Computed values

F_O defect in a-In-Ga-Zn-O with a cation ratio of In:Ga:Zn = 3:1:1, fourfold O site in the pristine host, with Zn at 2.07 Å and In at 2.12, 2.16 and 2.22 Å by HSE06 hybrid DFT (remark: a learned potential made the glass; not checked against measurements; one site in one model) -> reaction energy of filling the O vacancy (negative if favourable) (from ½F2, charge 0 when empty and +1 when filled, Fermi level at the conduction band minimum) -4.75 eV, reaction energy of filling the O vacancy (negative if favourable) (from ½F2, charge +2 when empty and +1 when filled, Fermi level at the conduction band minimum) -4.80 eV
F_O defect in a-In-Ga-Zn-O with a cation ratio of In:Ga:Zn = 1:1:2, site average by DD-PBE0 (remark: a learned potential made the glass; not checked against measurements) -> reaction energy of filling the O vacancy (negative if favourable) (from ½F2, charge 0 when empty and +1 when filled, Fermi level at the conduction band minimum) -3.70 eV, reaction energy of filling the O vacancy (negative if favourable) (from ½F2, charge +2 when empty and +1 when filled, Fermi level at the conduction band minimum) -5.01 eV
N_O defect in a-In-Ga-Zn-O with a cation ratio of In:Ga:Zn = 5:1:6, 3-fold O site, pre-defect distances 1.90/1.93 Å to Zn and 2.09 Å to In by HSE06 hybrid DFT (remark: a learned potential made the glass; not checked against measurements, and a related check on crystals missed; one site in one model) -> reaction energy of filling the O vacancy (negative if favourable) (from ½N2, charge 0 when empty and -1 when filled, Fermi level at the conduction band minimum) 0.94 eV, reaction energy of filling the O vacancy (negative if favourable) (from ½N2, charge +2 when empty and -1 when filled, Fermi level at the conduction band minimum) 1.26 eV
N_O in amorphous In-Ga oxide (In:Ga = 1:2), at an O site originally bonded to Ga at 1.79 Å, Ga at 1.83 Å by HISS (remark: a learned potential made the glass; not checked against measurements, and a related check on crystals missed; one site in one model) -> reaction energy of filling the O vacancy (negative if favourable) (from ½N2, charge 0 when empty and -1 when filled, Fermi level at the conduction band minimum) 0.15 eV, reaction energy of filling the O vacancy (negative if favourable) (from ½N2, charge +2 when empty and -1 when filled, Fermi level at the conduction band minimum) -3.13 eV
O-site Cl dopant in low-density a-InGaZnO<sub>4</sub> (4.75 g/cc), on O site, pre-defect bond distances to Ga/Zn/In = 1.83/2.00/2.06 Å by HSE06 (relaxed in HSE06) (remark: a learned potential made the glass; not checked against measurements; one site in one model) -> reaction energy of filling the O vacancy (negative if favourable) (from ½Cl2, charge 0 when empty and +1 when filled, Fermi level at the conduction band minimum) -1.96 eV, reaction energy of filling the O vacancy (negative if favourable) (from ½Cl2, charge +2 when empty and +1 when filled, Fermi level at the conduction band minimum) -2.82 eV
F on O's site in amorphous In-Zn oxide (In:Zn = 1:1), mean over sites by DD-PBE0 (remark: a learned potential made the glass; not checked against measurements; the sites that gave a value needn't be typical) -> reaction energy of filling the O vacancy (negative if favourable) (from ½F2, charge 0 when empty and +1 when filled, Fermi level at the conduction band minimum) -4.24 eV
substitutional nitrogen impurity (N_O) in amorphous Ga<sub>2</sub>O<sub>3</sub>, Ga–O bond distances of 1.82, 1.87 and 2.16 Å at this oxygen site before the defect is introduced by HISS (remark: a learned potential made the glass; not checked against measurements, and a related check on crystals missed; one site in one model) -> reaction energy of filling the O vacancy (negative if favourable) (from ½N2, charge 0 when empty and -1 when filled, Fermi level at the conduction band minimum) -1.31 eV, reaction energy of filling the O vacancy (negative if favourable) (from ½N2, charge +2 when empty and -1 when filled, Fermi level at the conduction band minimum) -3.29 eV
Cl on O's site in amorphous In-Ga oxide (In:Ga = 1:5), at an O site originally bonded to Ga at 1.83 Å, Ga at 1.95 Å, Ga at 1.95 Å by HSE06 (relaxed in HSE06) (remark: a learned potential made the glass; not checked against measurements; one site in one model) -> reaction energy of filling the O vacancy (negative if favourable) (from ½Cl2, charge 0 when empty and +1 when filled, Fermi level at the conduction band minimum) -2.09 eV, reaction energy of filling the O vacancy (negative if favourable) (from ½Cl2, charge +2 when empty and +1 when filled, Fermi level at the conduction band minimum) -2.15 eV
Cl on O's site in amorphous In-Ga-Zn oxide (In:Ga:Zn = 2:1:2), at an O site originally bonded to Zn at 1.98 Å, In at 2.08 Å, In at 2.09 Å by HISS (remark: a learned potential made the glass; not checked against measurements; one site in one model) -> reaction energy of filling the O vacancy (negative if favourable) (from ½Cl2, charge 0 when empty and +1 when filled, Fermi level at the conduction band minimum) -1.79 eV, reaction energy of filling the O vacancy (negative if favourable) (from ½Cl2, charge +2 when empty and +1 when filled, Fermi level at the conduction band minimum) -2.46 eV
F on O's site in amorphous In-Ga-Zn oxide (In:Ga:Zn = 1:3:2), at an O site originally bonded to Ga at 1.85 Å, Ga at 1.87 Å, Ga at 1.89 Å by r2SCAN meta-GGA (remark: a learned potential made the glass; not checked against measurements; one site in one model) -> reaction energy of filling the O vacancy (negative if favourable) (from ½F2, charge 0 when empty and +1 when filled, Fermi level at the conduction band minimum) -3.62 eV, reaction energy of filling the O vacancy (negative if favourable) (from ½F2, charge +2 when empty and +1 when filled, Fermi level at the conduction band minimum) -2.98 eV
F on O's site in amorphous Ga-Zn oxide (Ga:Zn = 2:1), at an O site originally bonded to Ga at 1.87 Å, Ga at 1.90 Å, Ga at 1.94 Å by r2SCAN meta-GGA (remark: a learned potential made the glass; not checked against measurements; one site in one model) -> reaction energy of filling the O vacancy (negative if favourable) (from ½F2, charge 0 when empty and +1 when filled, Fermi level at the conduction band minimum) -3.81 eV, reaction energy of filling the O vacancy (negative if favourable) (from ½F2, charge +2 when empty and +1 when filled, Fermi level at the conduction band minimum) -4.60 eV
Cl on O's site in amorphous Ga-Zn oxide (Ga:Zn = 1:5), at an O site originally bonded to Zn at 1.96 Å, Zn at 2.00 Å, Zn at 2.02 Å, Zn at 2.03 Å by DD-PBE0 (remark: a learned potential made the glass; not checked against measurements; one site in one model) -> reaction energy of filling the O vacancy (negative if favourable) (from ½Cl2, charge 0 when empty and +1 when filled, Fermi level at the conduction band minimum) -1.70 eV, reaction energy of filling the O vacancy (negative if favourable) (from ½Cl2, charge +2 when empty and +1 when filled, Fermi level at the conduction band minimum) -3.81 eV
N_O defect in a-In-Ga-Zn-O with a cation ratio of In:Ga:Zn = 1:4:1, on a fourfold-coordinated O site with Ga (1.82, 2.03, 2.18 Å) and In (2.34 Å) neighbors in the pristine host by DD-PBE0 (remark: a learned potential made the glass; not checked against measurements, and a related check on crystals missed; one site in one model) -> reaction energy of filling the O vacancy (negative if favourable) (from ½N2, charge 0 when empty and -1 when filled, Fermi level at the conduction band minimum) -1.20 eV, reaction energy of filling the O vacancy (negative if favourable) (from ½N2, charge +2 when empty and -1 when filled, Fermi level at the conduction band minimum) -2.75 eV
N_O defect in a-In-Ga-Zn-O with a cation ratio of In:Ga:Zn = 2:1:1, fourfold O site in the pristine host, with Zn at 1.94 Å and In at 2.12, 2.14 and 2.19 Å by HISS (remark: a learned potential made the glass; not checked against measurements, and a related check on crystals missed; one site in one model) -> reaction energy of filling the O vacancy (negative if favourable) (from ½N2, charge 0 when empty and -1 when filled, Fermi level at the conduction band minimum) -0.43 eV, reaction energy of filling the O vacancy (negative if favourable) (from ½N2, charge +2 when empty and -1 when filled, Fermi level at the conduction band minimum) -1.38 eV
F_O in amorphous In-Zn oxide (In:Zn = 2:1), O site, first shell in the undefected cell: 2 Zn at 1.96, 2.04 Å + 2 In at 2.13, 2.20 Å by HISS (remark: a learned potential made the glass; not checked against measurements; one site in one model) -> reaction energy of filling the O vacancy (negative if favourable) (from ½F2, charge 0 when empty and +1 when filled, Fermi level at the conduction band minimum) -4.61 eV, reaction energy of filling the O vacancy (negative if favourable) (from ½F2, charge +2 when empty and +1 when filled, Fermi level at the conduction band minimum) -4.65 eV
N on O's site in amorphous In-Ga-Zn oxide (In:Ga:Zn = 4:1:1), mean over sites by HSE06 hybrid DFT (remark: a learned potential made the glass; not checked against measurements, and a related check on crystals missed; the sites that gave a value needn't be typical) -> reaction energy of filling the O vacancy (negative if favourable) (from ½N2, charge +2 when empty and -1 when filled, Fermi level at the conduction band minimum) 1.75 eV
Cl_O in amorphous In-Zn oxide (In:Zn = 1:2), parent site O, CN = 3: Zn (1.88 Å), In (2.03 Å), In (2.05 Å) by HSE06 hybrid DFT (remark: a learned potential made the glass; not checked against measurements; one site in one model; includes a lasting rearrangement of the glass) -> reaction energy of filling the O vacancy (negative if favourable) (from ½Cl2, charge 0 when empty and +1 when filled, Fermi level at the conduction band minimum) -1.29 eV, reaction energy of filling the O vacancy (negative if favourable) (from ½Cl2, charge +2 when empty and +1 when filled, Fermi level at the conduction band minimum) -2.34 eV
N on O's site in amorphous In-Ga oxide (In:Ga = 1:1), at an O site originally bonded to Ga at 1.84 Å, Ga at 1.85 Å, In at 2.18 Å by HSE06 hybrid DFT (remark: a learned potential made the glass; not checked against measurements, and a related check on crystals missed; one site in one model) -> reaction energy of filling the O vacancy (negative if favourable) (from ½N2, charge 0 when empty and -1 when filled, Fermi level at the conduction band minimum) -0.12 eV, reaction energy of filling the O vacancy (negative if favourable) (from ½N2, charge +2 when empty and -1 when filled, Fermi level at the conduction band minimum) -0.84 eV
F_O defect in a-In-Ga-Zn-O with a cation ratio of In:Ga:Zn = 4:2:3, O site, first shell in the undefected cell: 2 Ga at 1.89, 1.92 Å + 2 In at 2.29, 2.30 Å by DD-PBE0 (remark: a learned potential made the glass; not checked against measurements; one site in one model) -> reaction energy of filling the O vacancy (negative if favourable) (from ½F2, charge 0 when empty and +1 when filled, Fermi level at the conduction band minimum) -4.54 eV, reaction energy of filling the O vacancy (negative if favourable) (from ½F2, charge +2 when empty and +1 when filled, Fermi level at the conduction band minimum) -4.29 eV
N_O in amorphous In-Ga oxide (In:Ga = 2:1), site average by HSE06 hybrid DFT (remark: a learned potential made the glass; not checked against measurements, and a related check on crystals missed; the sites that gave a value needn't be typical) -> reaction energy of filling the O vacancy (negative if favourable) (from ½N2, charge 0 when empty and -1 when filled, Fermi level at the conduction band minimum) 0.58 eV, reaction energy of filling the O vacancy (negative if favourable) (from ½N2, charge +2 when empty and -1 when filled, Fermi level at the conduction band minimum) 1.11 eV
Cl_O defect in a-In-Ga-Zn-O with a cation ratio of In:Ga:Zn = 2:3:1, 3-fold O site, pre-defect distances 1.84/1.87 Å to Ga and 2.07 Å to In by HISS (remark: a learned potential made the glass; not checked against measurements; one site in one model) -> reaction energy of filling the O vacancy (negative if favourable) (from ½Cl2, charge 0 when empty and +1 when filled, Fermi level at the conduction band minimum) -0.96 eV, reaction energy of filling the O vacancy (negative if favourable) (from ½Cl2, charge +2 when empty and +1 when filled, Fermi level at the conduction band minimum) -3.49 eV
F_O defect in a-In-Ga-Zn-O with a cation ratio of In:Ga:Zn = 5:1:3, on O site, pre-defect bond distances to Ga/Zn/In = 1.79/1.88/2.10 Å by HISS (remark: a learned potential made the glass; not checked against measurements; one site in one model) -> reaction energy of filling the O vacancy (negative if favourable) (from ½F2, charge 0 when empty and +1 when filled, Fermi level at the conduction band minimum) -4.59 eV, reaction energy of filling the O vacancy (negative if favourable) (from ½F2, charge +2 when empty and +1 when filled, Fermi level at the conduction band minimum) -4.60 eV
F_O defect in a-In-Ga-Zn-O with a cation ratio of In:Ga:Zn = 1:1:4, on a fourfold-coordinated O site with Zn (1.91, 1.95, 1.96 Å) and In (2.18 Å) neighbors in the pristine host by HISS (remark: a learned potential made the glass; not checked against measurements; one site in one model) -> reaction energy of filling the O vacancy (negative if favourable) (from ½F2, charge 0 when empty and +1 when filled, Fermi level at the conduction band minimum) -4.59 eV, reaction energy of filling the O vacancy (negative if favourable) (from ½F2, charge +2 when empty and +1 when filled, Fermi level at the conduction band minimum) -5.48 eV
substitutional nitrogen impurity (N_O) in amorphous In<sub>2</sub>O<sub>3</sub>, on the site of a host O formerly bound to In (2.09 Å), In (2.14 Å), In (2.21 Å) and In (2.27 Å) by HSE06 hybrid DFT (remark: a learned potential made the glass; not checked against measurements, and a related check on crystals missed; one site in one model) -> reaction energy of filling the O vacancy (negative if favourable) (from ½N2, charge 0 when empty and -1 when filled, Fermi level at the conduction band minimum) 1.25 eV, reaction energy of filling the O vacancy (negative if favourable) (from ½N2, charge +2 when empty and -1 when filled, Fermi level at the conduction band minimum) 1.85 eV
N_O in amorphous In-Zn oxide (In:Zn = 1:5), on a fourfold-coordinated O site with Zn (1.96, 1.98, 2.00 Å) and In (2.23 Å) neighbors in the pristine host by HSE06 hybrid DFT (remark: a learned potential made the glass; not checked against measurements, and a related check on crystals missed; one site in one model) -> reaction energy of filling the O vacancy (negative if favourable) (from ½N2, charge 0 when empty and -1 when filled, Fermi level at the conduction band minimum) 0.52 eV, reaction energy of filling the O vacancy (negative if favourable) (from ½N2, charge +2 when empty and -1 when filled, Fermi level at the conduction band minimum) 0.33 eV
F on O's site in amorphous In-Ga-Zn oxide (In:Ga:Zn = 3:2:1), at an O site originally bonded to Ga at 1.88 Å, Zn at 2.15 Å, In at 2.17 Å, Ga at 2.25 Å by HSE06 (relaxed in HSE06) (remark: a learned potential made the glass; not checked against measurements; one site in one model) -> reaction energy of filling the O vacancy (negative if favourable) (from ½F2, charge 0 when empty and +1 when filled, Fermi level at the conduction band minimum) -3.92 eV, reaction energy of filling the O vacancy (negative if favourable) (from ½F2, charge +2 when empty and +1 when filled, Fermi level at the conduction band minimum) -4.41 eV
F_O defect in a-In-Ga-Zn-O with a cation ratio of In:Ga:Zn = 1:3:6, on the site of a host O formerly bound to Zn (1.97 Å), Zn (1.97 Å), Zn (1.98 Å) and Zn (2.07 Å) by HSE06 hybrid DFT (remark: a learned potential made the glass; not checked against measurements; one site in one model) -> reaction energy of filling the O vacancy (negative if favourable) (from ½F2, charge 0 when empty and +1 when filled, Fermi level at the conduction band minimum) -4.26 eV, reaction energy of filling the O vacancy (negative if favourable) (from ½F2, charge +2 when empty and +1 when filled, Fermi level at the conduction band minimum) -4.85 eV
Cl_O in amorphous In-Ga oxide (In:Ga = 3:1), O site, first shell in the undefected cell: 2 Ga at 1.89, 1.98 Å + 2 In at 2.15, 2.45 Å by HISS (remark: a learned potential made the glass; not checked against measurements; one site in one model) -> reaction energy of filling the O vacancy (negative if favourable) (from ½Cl2, charge 0 when empty and +1 when filled, Fermi level at the conduction band minimum) -1.82 eV, reaction energy of filling the O vacancy (negative if favourable) (from ½Cl2, charge +2 when empty and +1 when filled, Fermi level at the conduction band minimum) -0.82 eV
F_O in amorphous In-Zn oxide (In:Zn = 1:3), fourfold O site in the pristine host, with Zn at 2.02 Å and In at 2.11, 2.11 and 2.45 Å by DD-PBE0 (remark: a learned potential made the glass; not checked against measurements; one site in one model) -> reaction energy of filling the O vacancy (negative if favourable) (from ½F2, charge 0 when empty and +1 when filled, Fermi level at the conduction band minimum) -4.36 eV, reaction energy of filling the O vacancy (negative if favourable) (from ½F2, charge +2 when empty and +1 when filled, Fermi level at the conduction band minimum) -4.04 eV
Cl_O defect in a-In-Ga-Zn-O with a cation ratio of In:Ga:Zn = 1:2:1, O site originally coordinated by Zn (1.99 Å), two In (2.16 and 2.23 Å) and Ga (2.18 Å) by HSE06 (relaxed in HSE06) (remark: a learned potential made the glass; not checked against measurements; one site in one model) -> reaction energy of filling the O vacancy (negative if favourable) (from ½Cl2, charge 0 when empty and +1 when filled, Fermi level at the conduction band minimum) -1.52 eV, reaction energy of filling the O vacancy (negative if favourable) (from ½Cl2, charge +2 when empty and +1 when filled, Fermi level at the conduction band minimum) -2.36 eV
N_O in amorphous Ga-Zn oxide (Ga:Zn = 1:1), parent site O, CN = 3: Ga (1.79 Å), Zn (1.90 Å), Zn (1.95 Å) by HISS (remark: a learned potential made the glass; not checked against measurements, and a related check on crystals missed; one site in one model) -> reaction energy of filling the O vacancy (negative if favourable) (from ½N2, charge 0 when empty and -1 when filled, Fermi level at the conduction band minimum) -0.64 eV, reaction energy of filling the O vacancy (negative if favourable) (from ½N2, charge +2 when empty and -1 when filled, Fermi level at the conduction band minimum) -3.12 eV
N on O's site in amorphous In-Ga-Zn oxide (In:Ga:Zn = 3:1:2), mean over sites by r2SCAN meta-GGA (remark: a learned potential made the glass; not checked against measurements, and a related check on crystals missed; the sites that gave a value needn't be typical) -> reaction energy of filling the O vacancy (negative if favourable) (from ½N2, charge 0 when empty and -1 when filled, Fermi level at the conduction band minimum) 1.03 eV, reaction energy of filling the O vacancy (negative if favourable) (from ½N2, charge +2 when empty and -1 when filled, Fermi level at the conduction band minimum) 1.41 eV